DFT results

TaCoAl5 (P4/mmm), Pd substituting for Co, 1 in 4 by DFT-HSE06 → substitution energy E_sub -0.7 eV
HgTeCl (No. 2), 2D sheet, 1-layer by r2SCAN+D3(BJ) → cleavage energy 0.4 J/m2
Fe2Co2Ni (I4mm) by DFT-PBEsol → min. optical phonon freq. at Γ (imag. as negative) 114.8 cm⁻¹
ordered TiPtS₁.₅Se₂.₅ (No. 6), neutral sulfur vacancy (V_S) (site 1 of 3), 24-atom supercell, elemental reference states by r2SCAN+D3(BJ) → energy of formation 3.3 eV
LaYAuZn (110) (No. 99), 5.1 Å thick layer by vdW-DF-C09 (remark: doubtful: it includes the strain energy of another functional's geometry) → surface energy 1.4 J/m2
CsKS2 (P-62m) by PET-OMAD-S (machine-learned potential) → cell volume per atom 34 Å^3/atom
W₄Mo₄Cr (No. 69) by PET-OMat-S (machine-learned potential) → formation energy from the elements 0.0 eV/atom
ScGeNbO₆ (No. 102) by DFT-HSE06 → formation energy from the elements -2.7 eV/atom